Simulation summary

Q: What does r2SCAN give for a substitutional Co impurity at the Au site (Co_Au) in Pd3Au2In2 [R-3m] (1 in 8)?
A: The density of states N(E) averaged over approximately E_F ± 0.4 eV is 0.343 states/eV per atom, the spin polarisation near the Fermi level is -4.86 %, the net spin magnetization integrated over the cell is 2.069 μ_B and the max. atomic spin moment m_s is 2.059 μ_B.

Q: What does rVV10 give for Ru2Cl5I [Amm2]?
A: The density of states N(E) averaged over approximately E_F ± 0.4 eV is 0.736 states/eV per atom.

Q: What does optB88-vdW give for LaNiO3 [R-3c]?
A: The density of states N(E) averaged over approximately E_F ± 0.4 eV is 0.400 states/eV per atom.

Task: estimate the HSE06 result for a substitutional Ge impurity at the Al site (Ge_Al) (4-fold site) in La2Pd4ZnAl3 [C222] (1 in 9) (remark: doubtful: it relaxed to a cell whose proportions differ from the given one's by over 8%).
Answer: density of states N(E) averaged over approximately E_F ± 0.4 eV 0.446 states/eV per atom

Task: estimate the SCAN+rVV10 result for Zr2RuGa8 [P4/mmm].
Answer: density of states N(E) averaged over approximately E_F ± 0.4 eV 0.352 states/eV per atom

Task: estimate the PBEsol result for Hf4NiSi [P4/mcc].
Answer: density of states N(E) averaged over approximately E_F ± 0.4 eV 0.949 states/eV per atom

Q: What does SCAN+rVV10 give for a neutral Pd monovacancy (V_Pd) (site 2 of 2) in CaYPd6 [P-6m2] (24-atom cell)?
A: The density of states N(E) averaged over approximately E_F ± 0.4 eV is 0.633 states/eV per atom.

Task: estimate the HSEsol result for a neutral native F interstitial (F_i) in Cs2BiF6 [P-3m1] (27-atom cell) (remark: doubtful: the average over energy may be far from the value at the Fermi level itself, and can even change the other way).
Answer: density of states N(E) averaged over approximately E_F ± 0.4 eV 0.052 states/eV per atom

Task: estimate the rev-vdW-DF2 result for ordered Zr0.5Ti1.5C [P-3m1].
Answer: density of states N(E) averaged over approximately E_F ± 0.4 eV 0.885 states/eV per atom

Task: estimate the r2SCAN result for a neutral Ge monovacancy (V_Ge) (next to 2 Ge, 4 Ir and 2 Ni) in IrNiGe2 [Pmc21] (32-atom cell).
Answer: density of states N(E) averaged over approximately E_F ± 0.4 eV 0.365 states/eV per atom

Q: What does PBEsol give for a substitutional Na impurity at the Sr site (Na_Sr) in Sr2Pd4InAs3 [C222] (1 in 6)?
A: The density of states N(E) averaged over approximately E_F ± 0.4 eV is 0.523 states/eV per atom.

Q: What does HSE12s give for Hf2Nb2VC5 [R-3m]?
A: The density of states N(E) averaged over approximately E_F ± 0.4 eV is 0.237 states/eV per atom.

Task: estimate the LDA result for a neutral native Al interstitial (Al_i) in LaFeAl11 [P-1] (26-atom cell).
Answer: density of states N(E) averaged over approximately E_F ± 0.4 eV 0.457 states/eV per atom

Task: estimate the PBEsol result for a substitutional Hg impurity at the Ag site (Hg_Ag) in Ca2Mg3Ag [P63/mmc] (1 in 6).
Answer: density of states N(E) averaged over approximately E_F ± 0.4 eV 0.619 states/eV per atom

Task: estimate the WC result for bcc Mo.
Answer: density of states N(E) averaged over approximately E_F ± 0.4 eV 0.675 states/eV per atom

Q: What does HSE12s give for a neutral Pd monovacancy (V_Pd) in SrPdIn [P-6m2] (36-atom cell)?
A: The density of states N(E) averaged over approximately E_F ± 0.4 eV is 0.553 states/eV per atom.

Q: What does PBEsol give for a substitutional Sr impurity at the Ba site (Sr_Ba) in BaMg2 [P63/mmc] (1 in 12)?
A: The density of states N(E) averaged over approximately E_F ± 0.4 eV is 0.834 states/eV per atom.

Q: What does AM05 give for a substitutional Ni impurity at the Cu site (Ni_Cu) in Cu3Ge [P63/mmc] (1 in 18)?
A: The density of states N(E) averaged over approximately E_F ± 0.4 eV is 0.311 states/eV per atom.

Q: What does HSE06 give for MgYRh [Pnma]?
A: The density of states N(E) averaged over approximately E_F ± 0.4 eV is 0.434 states/eV per atom.

Task: estimate the PBEsol result for a substitutional N impurity at the C site (N_C) (next to 3 Cr and 3 Ti) in TiCr3C2Si2 [P3m1] (1 in 8).
Answer: density of states N(E) averaged over approximately E_F ± 0.4 eV 0.784 states/eV per atom, spin polarisation near the Fermi level 4.30 %, net spin magnetization integrated over the cell 3.338 μ_B and max. atomic spin moment m_s 0.529 μ_B

Task: estimate the r2SCAN result for a neutral Hf monovacancy (V_Hf) in ordered Hf0.5Ti0.5N [P63/mmc] (32-atom cell).
Answer: density of states N(E) averaged over approximately E_F ± 0.4 eV 0.309 states/eV per atom

Q: What does PBEsol give for a neutral Hf vacancy in Hf2TiNi4Si4 [Immm] (33-atom cell)?
A: The density of states N(E) averaged over approximately E_F ± 0.4 eV is 0.534 states/eV per atom.

Q: What does HSE06+D3(BJ) give for NbSnTeS2Se [Cm]?
A: The density of states N(E) averaged over approximately E_F ± 0.4 eV is 0.302 states/eV per atom.

Task: estimate the LDA result for a substitutional Li impurity at the Ge site (Li_Ge) in Ti5Ge3 [P63/mcm] (8.33% Li).
Answer: density of states N(E) averaged over approximately E_F ± 0.4 eV 0.837 states/eV per atom